DFT results

Ag$_5$Sr (space group #191)
functional: PBEsol + Boltzmann transport
remark: the same calculation in r2SCAN missed its lab check
a-axis phonon-limited resistivity at 295 K: 8.80 uOhm cm
phonon-limited electrical resistivity along c at 295 K: 4.45 uOhm cm
directionally averaged electron-phonon resistivity at 295 K: 6.64 uOhm cm

β-Si$_3$N$_4$(0001) surface with 6.0 NH$_2$ and 6.0 NH groups per nm², F atom (bonded to Si; F-Si 1.59 Å; one of 2 alike) of intact adsorbed SiF4, θ = 0.67 nm⁻²
functional: r²SCAN ΔSCF on r²SCAN+rVV10 geometries
remark: not checked against measurements
F 1s binding energy shift relative to F bonded to Si in gas-phase SiF$_4$: -4.10 eV
F 1s XPS shift due to initial-state effects, relative to Si-bound F in SiF$_4$ vapor: -2.86 eV
final-state relaxation contribution to the F 1s chemical shift from fluorine bonded to silicon in the free SiF$_4$ molecule: -1.24 eV

amorphous InGaZnO4 with 6.9 OH per nm², reaction O-H* + AlMe2(OiPr) → O-AlMe(OiPr)* + CH4 (first ligand exchange), 1.16 nm² cell
functional: r²SCAN+rVV10
remark: one patch of a glass that a learned potential made; the saddle covers only part of the step
out-of-plane dipole moment change per cell from the starting surface to the transition state (outward positive): 0.32 e Å

gas-phase dissociative ionization e⁻ + ZnMe2(NHMe2) → ZnMe2⁺ + HNMe2 + 2 e⁻
functional: ωB97M-V//ωB97X-D3(BJ)
remark: not checked against measurements
thermodynamic energy threshold E$_{thr}$ at 0 K: 9.42 eV

wurtzite CdSe, Mo$_\text{i}$, under the most favourable growth conditions for the dopant, Δμ_Mo = 0 eV relative to the elemental phase
functional: r²SCAN+rVV10 with HSE06 band edges
remark: a lower state may be missing; not checked against measurements
E$_{form}$ at the VBM (q = +2): 1.14 eV
E$_{form}$ at the VBM (q = +1): 2.53 eV

polar orthorhombic (Pca21) HfO2 with Y on 3.12% of the cation sites, Gd on 3.12% of the cation sites and compensating vacancies on 1.56% of the O sites, stress-free, one quasi-random Hf30YGdO63 cell, uniform polarization reversal with the polar and spacer layers swapping roles
functional: DFT-LDA
remark: not checked against measurements
ΔE(reversed − initial), same dopant site occupancy: 18.1 meV per formula unit
P$_s$ along c (ΔP/2): 51.3 μC/cm²

ZnEt2 adsorbed on hydroxylated monoclinic HfO2(-111), with 2.3 terminal OH and 2.3 bridging OH per nm², coverage 0.76 per nm², intact
functional: ωB97M-V//r²SCAN+rVV10
remark: not checked against measurements
E$_{ads}$ (negative for stable adsorption): -1.60 eV

freestanding (210) film of orthorhombic TiO$_2$ (brookite, space group Pbca) with a thickness of 4 cation layers, Miller indices referred to a 9.2 × 5.4 × 5.1 Å cell, clean surface
functional: one-shot HSE06 on r²SCAN+rVV10 orbitals and geometries
remark: not checked against measurements; these methods wrongly put other TiO2 phases below rutile
total energy minus that of the bulk rutile (P42/mnm) phase: 174.9 meV per cation
energy of the parent bulk crystal relative to bulk rutile (P42/mnm): -42.7 meV per cation

bare Ru(0001), reaction Hf(OtBu)4 → C16H35HfO4* + H* (by C-H scission; Hf(OtBu)4 = tetrakis(tert-butoxo)hafnium) at a full inhibitor layer of ethanol (bound by EtOH → C2H5O* + ½ H2; 5.7 per nm²), less one molecule per cell,, 1.57 nm² cell, gas at 10 Pa
functional: transition-state theory on rev-vdW-DF2//r²SCAN+rVV10
remark: not checked against measurements; an unconfirmed saddle; the inhibitors move aside, over an unknown barrier; with estimated vibrations
Arrhenius activation energy of the reaction from the adsorbed state at 250 °C: 1.07 eV
log10 k$_{fwd}$ (k$_{fwd}$ in s⁻¹, adsorbed reactant) at 250 °C: 1.0
log10(k$_{rev}$/s⁻¹) at 250 °C: 6.9
log10 of the reaction probability per surface collision at 250 °C: -13.7

amorphous Ga2O3, Ga atom (bonded to 5 O; to 6 O without the defect; 2.13 Å from the defect) at an O vacancy holding one H (charge +1; as H on metal; the missing O was bonded to 4 Ga; nearest metals Ga at 1.8 Å, Ga at 2.1 Å, Ga at 2.2 Å, Ga at 2.3 Å and Ga at 3.4 Å)
functional: r²SCAN
remark: such values missed their lab check; a learned potential made the glass
C_Q(⁷¹Ga): -19.7 MHz
asymmetry parameter of the nuclear quadrupole interaction: 0.33

a-In-Zn-O (cation ratio In:Zn = 2:1), Zn atom (neighbours O at 1.91, 1.96, 2.04 and 2.06 Å; nearest metal In at 3.02 Å; 2.45 Å from the defect) at interstitial H (charge +1; as a hydroxyl; nearest metals Zn at 2.4 Å, Zn at 2.5 Å, In at 2.6 Å, In at 2.7 Å and In at 2.9 Å)
functional: r²SCAN ΔSCF
remark: not checked against measurements; a learned potential made the glass; without the cell's charged background, about 0.2 eV higher per unit of positive charge
zinc 2p core-level binding energy minus its mean value in the film without defects: 0.44 eV

the reaction 34 TiAl(s) + Ti(C6H6)2(g) → 17 TiAl2(s) + 6 TiH2(s) + 12 TiC(s)
functional: optB88-vdW//rev-vdW-DF2
remark: this method missed its lab check, putting depositions too far uphill
ΔE$_{rxn}$ (electronic): -27.02 eV
reaction free energy ΔG(T = 200 °C, p$_i$ = 1 bar for each gas): -25.85 eV
reaction free energy ΔG(T = 300 °C, p$_i$ = 1 bar for each gas): -25.37 eV
reaction free energy ΔG(T = 400 °C, p$_i$ = 1 bar for each gas): -24.91 eV

SiH$_3$* on Ru/Si-terminated RuSi(110) (CsCl-type), surface cell area 0.97 nm²
functional: rev-vdW-DF2
remark: the surface itself rearranges; a forced packing, past saturation
Φ at 9.3 adsorbates per nm²: 4.81 eV
mean Bader charge per adsorbate at 9.3 per nm²: 0.06 e

unsupported 6-cation-layer (010) slab cleaved from ferroelectric o-Hf$_{0.5}$Zr$_{0.5}$O$_2$ (Pca21), polar axis c, Hf and Zr in alternate planes, in-plane lattice relaxed, with areas as cut, bare
functional: LDA on r²SCAN+rVV10 geometries
remark: not checked against measurements
surface energy (mean of both faces): 2.0 J m-2
E$_{rel}$ (reference: bulk monoclinic P21/c): 601.3 meV per cation
total energy of the corresponding bulk phase relative to the bulk m-phase (P21/c): 43.3 meV per cation
abs(E$_{vac}$(top face) − E$_{vac}$(bottom face)): 0.00 eV

AlN (space group #186), ordered Ga-for-Al substitution (1 per 8 Al sites), WZ structure, P3m1 Al$_7$GaN$_8$ cell, charge state q = 0, (10$\bar{1}$0)[$\bar{1}$2$\bar{1}$0] shear loading, other σ$_{ij}$ = 0
functional: r²SCAN
remark: on a k-mesh that may miss the band edges
theoretical bandgap E$_g$ under 0% shear deformation (lowest empty minus highest filled level, zero when the guest atom adds free electrons or holes): 4.52 eV
theoretical bandgap E$_g$ under 1.4% shear deformation (lowest empty minus highest filled level, zero when the guest atom adds free electrons or holes): 4.52 eV
theoretical bandgap E$_g$ under 3.5% shear deformation (lowest empty minus highest filled level, zero when the guest atom adds free electrons or holes): 4.50 eV
theoretical bandgap E$_g$ under 7% shear deformation (lowest empty minus highest filled level, zero when the guest atom adds free electrons or holes): 4.36 eV
theoretical bandgap E$_g$ under 10.5% shear deformation (lowest empty minus highest filled level, zero when the guest atom adds free electrons or holes): 4.19 eV
theoretical bandgap E$_g$ under 14% shear deformation (lowest empty minus highest filled level, zero when the guest atom adds free electrons or holes): 4.03 eV

gaseous ZrCl2Br, name: bromodichlorozirconium
functional: CCSD(T)//ωB97X-D3(BJ)
remark: not checked against measurements
AIE: 7.82 eV
vertical electron affinity (VEA): 1.40 eV

2H-MoS$_2$, Fe$_\text{i}$
functional: DD-RSH-CAM
closest iron–sulfur distance, charge state +2: 2.46 Å
closest iron–sulfur distance, charge state -1: 2.22 Å

4H-SiC, (Va$_\text{Si}$–F$_\text{i}$) defect complex, 4H polytype, charge -2, spin 1/2, on the quasi-cubic site of Si, about Cs symmetry, nucleus: Si with 4 C at 1.83 to 1.90 Å, 1.83 Å from the atom with the most spin
functional: PBEsol on HSE06 geometries
remark: the isotropic part lacks core polarization
A$_{iso}$(²⁹Si): 20.6 MHz
axial component b of the ²⁹Si hyperfine tensor (A∥ = a + 2b): 0.72 MHz

gaseous MnCl(CO)5, name: pentacarbonylchloromanganese
functional: ωB97M-V//ωB97X-D3(BJ)
RMS radius of the excess-electron orbital in the relaxed anion: 2.0 Å

a single Ru adatom at a B step (with a triangular microfacet) of Rh(111)
functional: transition-state theory on PBEsol
remark: the same calculation in r2SCAN+rVV10 missed its lab check on barriers; the adatom is metastable, as it's lower once it enters or rearranges the surface; functionals disagree on its spin
terrace hopping rate per path at 25 °C: 1.5e+08 s⁻¹
terrace hopping rate per path at 100 °C: 1.1e+09 s⁻¹
terrace hopping rate per path at 250 °C: 1e+10 s⁻¹
terrace hopping rate per path at 400 °C: 3.5e+10 s⁻¹

amorphous SiOₓ with x = 1.5 (modelled as Si44O66), reaction Si-O + H2O → Si-OH + H-O of one molecule with one Si-O bond, at one 1.64 Å bond picked as typical, with the attacked Si bonded to 4 O, and the leaving O to 2 Si at an angle of 124° to the bond
functional: PBE0-D3(BJ) on r²SCAN+rVV10 geometries
remark: the glass is a bond-switching model
theoretical supercell bandgap at the Γ point prior to insertion of the molecule: 5.01 eV
theoretical E$_g$(Γ) of the cell in the reactant complex: 4.95 eV
theoretical Γ-point electronic gap of the cell in the reaction's final state: 4.93 eV

amorphous SiO2 with 4.1 OH per nm², C atom (in a molecule with no bond to the surface; bonded to 3 H and C) of intact adsorbed RuCpEt(CO)2, coverage 0.69 per nm²
functional: PBEsol ΔSCF on r²SCAN+rVV10 geometries
remark: its lab check passed, but had no case like this; one small patch, and a learned potential made the glass; the surface is metastable, as it has a lower form
E$_B$(C 1s) (adsorbate-free surface E$_{vac}$ = 0, calibrated to one experimental line): 289.71 eV

Al in place of one Ta atom 1.3 Å below the Al-terminated Al3Ta(110) surface
functional: rev-vdW-DF2
remark: this method missed its lab check on pure metals
substitution energy E$_{sub}$ (Al on the Ta site, elemental solid reference states): 1.33 eV
segregation energy relative to the equivalent site 4.0 Å below the surface (negative if this site is favored): -0.55 eV

hexagonal GaN, (Sc$_\text{Ga}$–Va$_\text{N}$) defect complex, μ$_{tot}$(q = +3) = 0 μB, μ$_{tot}$(q = +2) = 1 μB, q = +2 in a metastable atomic configuration
functional: HISS
remark: the pair isn't bound at some charges; this method missed its lab check
triple donor level (3+/2+) above E$_v$: 0.91 eV
triple donor level (3+/2+) below E$_c$: 3.15 eV